DFT results

Within rev-vdW-DF2, the band of the O-H stretch of OH bonded to Hf and Ti (one mode per cell) at the reacting site after the step Hf-O-H* + TiCl4 → Hf-O-TiCl3* + HCl (earlier: HfCl4 binds at O-H and loses Cl as HCl, then H2O replaces the grafted group's Cl with OH, releasing HCl (three times)) on hydroxylated α-cristobalite SiO2(101) (single silanols, 4.9 OH/nm²) (1.6 nm² cell) (remark: not checked against measurements; the product may have lower forms) is found to have an infrared intensity (per cell, field normal to the surface) of 4.3 km/mol.